Relaxed structures from a DFT study of Cd on Ga's site next to Ge on Ga's site in GaN (P63mc)

They can include metastable forms, forms that only their symmetry keeps from distorting, and reference structures, such as a clean host or a free molecule. Many lattices were held, and may come from another functional. Learned potentials proposed many of the starting structures, and made any amorphous part.

A supercell with the defect (1 Cd, 76 Ga, 1 Ge and 78 N atoms), relaxed in r2SCAN:
156
Lattice="11.1438 -2.7574 5.1846 -1.592 -8.2721 10.3692 6.3679 -5.5148 -10.3692" pbc="T T T"
N 7.956 -6.43 -8.418
Ga 6.37 -7.36 -7.77
N 6.376 -7.353 -5.823
N 12.744 -7.359 -5.826
N 9.557 -7.348 -5.834
N 4.78 -4.591 -5.841
Ga 6.373 -9.19 -5.169
Ga 4.78 -6.431 -5.193
Ga 7.967 -6.427 -5.195
Ga 11.146 -6.435 -5.184
N 9.567 -9.182 -3.254
N 4.764 -6.421 -3.255
N 7.976 -6.423 -3.256
N 6.366 -9.191 -3.21
N 12.741 -9.191 -3.234
N 15.923 -9.197 -3.23
N 11.149 -6.433 -3.232
N 3.181 -3.672 -3.235
N 6.368 -3.684 -3.222
Ga 4.758 -10.126 -2.623
Ga 7.988 -10.12 -2.607
Ga 11.145 -10.105 -2.586
Ga 14.324 -10.114 -2.589
Ga 9.55 -7.354 -2.595
Ga 12.732 -7.356 -2.591
Ga 15.902 -7.364 -2.597
Ga 6.369 -7.319 -2.61
Ga 4.77 -4.593 -2.586
Ga 7.962 -4.598 -2.581
N 4.591 -10.274 -0.695
N 8.146 -10.214 -0.717
N 6.367 -7.13 -0.719
N 6.305 -12.835 -0.623
N 11.189 -10.11 -0.638
N 14.341 -10.11 -0.644
N 3.195 -7.368 -0.64
N 9.555 -7.352 -0.641
N 12.742 -7.351 -0.639
N 4.75 -4.552 -0.637
N 7.983 -4.56 -0.634
N 11.148 -4.594 -0.634
N 3.168 -1.816 -0.637
Ge 4.741 -11.965 -0.014
Ga 7.993 -11.948 0.002
Ga 11.143 -11.949 -0.007
Ga 14.326 -11.947 -0.008
Cd 6.38 -9.171 0.007
Ga 9.584 -9.201 -0.005
Ga 12.756 -9.19 0.005
Ga 4.774 -6.399 -0.005
Ga 7.966 -6.405 -0.005
Ga 11.143 -6.437 -0.001
Ga 14.329 -6.431 -0.001
Ga 3.169 -3.66 0.004
Ga 6.37 -3.68 -0.005
Ga 1.579 -0.927 0.007
N 4.767 -11.951 1.882
N 11.139 -11.949 1.949
N 14.319 -11.946 1.944
N 9.555 -14.71 1.954
N 7.96 -11.949 1.953
N 3.178 -9.197 1.954
N 9.555 -9.195 1.955
N 12.74 -9.191 1.957
N 1.596 -6.436 1.952
N 4.776 -6.43 1.954
N 7.96 -6.433 1.956
N 11.143 -6.437 1.954
N 3.178 -3.672 1.955
N 6.368 -3.678 1.952
N 9.553 -3.675 1.961
N 6.367 -9.193 2.182
Ga 6.38 -12.867 2.585
Ga 9.552 -12.87 2.591
Ga 12.729 -12.863 2.59
Ga 4.767 -10.094 2.623
Ga 7.969 -10.11 2.629
Ga 11.145 -10.109 2.592
Ga 14.334 -10.11 2.589
Ga 3.191 -7.353 2.59
Ga 9.546 -7.358 2.59
Ga 12.736 -7.354 2.591
Ga 6.368 -7.342 2.627
Ga 1.591 -4.598 2.595
Ga 4.773 -4.595 2.588
Ga 7.957 -4.6 2.588
Ga 11.142 -4.602 2.59
Ga 3.187 -1.837 2.589
Ga 6.368 -1.844 2.588
N 6.358 -12.858 4.528
N 9.54 -12.873 4.543
N 12.695 -12.87 4.543
N 1.589 -10.108 4.548
N 11.147 -10.109 4.548
N 3.189 -7.356 4.544
N 9.549 -7.353 4.548
N 12.735 -7.356 4.545
N 1.593 -4.596 4.548
N 4.777 -4.594 4.541
N 7.96 -4.595 4.546
N 11.143 -4.603 4.546
N 14.355 -15.641 4.565
N 4.756 -10.129 4.57
N 7.979 -10.12 4.583
N 6.365 -7.332 4.583
Ga 12.718 -14.697 5.186
Ga 4.772 -11.955 5.202
Ga 7.955 -11.953 5.194
Ga 14.286 -11.961 5.188
Ga 11.12 -11.945 5.186
Ga 3.179 -9.191 5.195
Ga 6.367 -9.192 5.166
Ga 9.558 -9.19 5.197
Ga 12.743 -9.197 5.182
Ga 1.595 -6.44 5.176
Ga 4.771 -6.428 5.198
Ga 7.961 -6.435 5.197
Ga 11.143 -6.448 5.185
Ga 3.189 -3.671 5.175
Ga 6.365 -3.682 5.186
Ga 9.548 -3.715 5.193
N 12.736 -14.705 7.134
N 7.96 -11.951 7.143
N 11.139 -11.95 7.138
N 3.183 -9.195 7.145
N 6.365 -9.193 7.132
N 9.557 -9.187 7.148
N 1.588 -6.451 7.124
N 4.769 -6.431 7.149
N 7.963 -6.434 7.148
N 11.146 -6.434 7.137
Ga 9.548 -12.869 7.781
Ga 12.728 -12.865 7.782
Ga 1.592 -10.11 7.777
Ga 4.779 -10.113 7.777
Ga 7.957 -10.109 7.769
Ga 11.147 -10.112 7.773
Ga 3.181 -7.356 7.783
Ga 6.364 -7.357 7.773
Ga 9.554 -7.35 7.783
Ga -0.006 -7.348 7.751
N 4.782 -10.114 9.731
N 7.965 -10.1 9.725
N 11.148 -10.114 9.725
N 3.19 -7.388 9.733
N 6.369 -7.356 9.729
N 9.558 -7.346 9.735
Ga 9.557 -9.19 10.348
Ga 7.971 -11.933 10.369
Ga 11.144 -11.949 10.372
Ga 3.192 -9.206 10.372
Ga 6.37 -9.191 10.366
N 11.141 -11.947 12.331
N 6.372 -9.193 12.329
N 9.55 -9.205 12.299
Ga 7.962 -10.112 12.94
